Computed values

tetragonal ordered Hf₀.₅Ti₀.₅Au [No. 99]
functional: WC
calculated band gap: 0.00 eV